compound & system & functional & remark & result \\
\hline
interstitial N defect in the near-interface region of model 2 of the SiO₂/Si(001) stack & Δz = 1.3 Å into Si from interface 1, 3 Si bonded in the +1 state, 3 Si in the -1 state & TASK & one site in one model; a metastable level in HSE06; includes a wider rearrangement of the stack; the defect moves or rebonds away from this site; the same calculation in HSE06 missed its lab check & transition level above valence band of Si (+1/0) 0.54 eV; transition level above valence band of Si (0/-1) 0.52 eV \\
V_O near the interfaces of a HfO₂/SiO₂ bilayer on Si(001) & in amorphous HfO₂, 1.8 Å away from interface 3, which is the second interface between SiO₂ and HfO₂, with 3 bonds to Hf & HSE06 & one site in one model; a lower structure may be missing; this method missed its lab check & transition level above valence band of Si (+2/+1) 0.92 eV; transition level below conduction band of Si (+2/+1) 0.20 eV; transition level above valence band of amorphous HfO2 (+2/+1) 4.14 eV; transition level below conduction band of amorphous HfO2 (+2/+1) 1.41 eV; transition level above valence band of amorphous SiO2 (+2/+1) 4.78 eV; transition level below conduction band of amorphous SiO2 (+2/+1) 2.69 eV \\
nitrogen on the silicon site near the Si₄O₅N₂/silicon(001) interface & at a depth of 2.1 Å in the Si from interface 1 & r²SCAN & one site in one model; one charge is only metastable; includes a wider rearrangement of the stack; the same calculation in HSE06 missed its lab check & transition level above valence band of Si (0/-1) 0.88 eV \\